{"compound": "orthorhombic TiTaW2(0 1 0) surface", "space_group": "No. 35", "system": "9.2 Å film", "method": "PBE", "electronic density of states near the Fermi level (within about 0.2 eV) [states/eV per atom]": 1.313}